Crystal, Space group, System, Method, Maximum change in position of a host atom [Å]
HfO2, Pca21, "neutral O interstitial, 24-atom cell", DFT (r2SCAN), 0.682
SnO2, I-42d, "neutral H interstitial, 24-atom cell", DFT (r2SCAN), 0.207
monoclinic InGaAl2O6, #8, "H_i^{0}, 30-atom host supercell", DFT (PBE), 0.193
tetragonal K2Ag2SeTe, #99, "K_i^{0}, 24-atom host supercell", DFT (PBEsol), 0.404
trigonal In2AlSb2As, #156, "H_i^{0}, 24-atom host supercell", DFT (PBEsol), 0.552
tetragonal LaIrSi3, #107, "O_i^{0}, 25-atom host supercell", DFT (PBEsol), 0.350
orthorhombic iron diarsenide, #58, "Li_i^{0}, 24-atom host supercell", DFT (PBE), 0.267
hexagonal cadmium monosulfide, -, "Cd_i^{0}, 36-atom host supercell", DFT (PBEsol), 0.153
monoclinic Mg2MnB6, #12, "H_i^{0}, 27-atom host supercell", DFT (PBEsol), 0.117
cubic AuIn2, #225, "Au_i^{0}, 24-atom host supercell", DFT (PBEsol), 0.070
Pu2C3-type dilanthanum tricarbide, -, "V_C^{0}, 40-atom host supercell", DFT (PBE), 0.362
Ti2AlN, P63/mmc, "neutral Al interstitial, 32-atom cell", DFT (PBEsol), 0.839
LiCoPO4, I-4, "neutral H interstitial, 35-atom cell", DFT (PBEsol), 0.271
trigonal PbCdSnTe3, #156, "Pb_i^{0}, 24-atom host supercell", DFT (r2SCAN), 2.935
antifluorite sodium monosulfide, -, "S_i^{0}, 48-atom host supercell", DFT (PBEsol), 1.031
monoclinic GeSi2, #8, "Li_i^{0}, 36-atom host supercell", DFT (PBE), 0.081
rhombohedral Zr3Si3N8, #146, "Cu_i^{0}, 28-atom host supercell", DFT (PBEsol), 0.273
Ni20B6Sn3, Fm-3m, "neutral Ni vacancy (14-fold site), 29-atom cell", DFT (r2SCAN), 0.118
tetragonal lead monoselenide, #139, "Li_i^{0}, 32-atom simulation cell, +1% equibiaxial strain parallel to (001)", DFT (PBEsol), 0.330
rhombohedral InGa2AlO6, #146, "Li_i^{0}, 40-atom host supercell", DFT (PBE), 0.303
Sn2SiC, R3m, "neutral Li interstitial, 28-atom cell", DFT (LDA), 0.160
InAlN2, P3m1, "neutral N interstitial, 36-atom cell", DFT (PBEsol), 0.723
germanium-I, -, "Ge_i^{0}, 32-atom host supercell", DFT (PBEsol), 0.156
tetragonal HfZrTiGeO8, #82, "H_i^{0}, 24-atom host supercell", DFT (PBEsol), 0.404